Zr4SiC2 [P21/m], neutral C interstitial, 28-atom cell, from the pure elements by PBEsol → defect formation energy 0.39 eV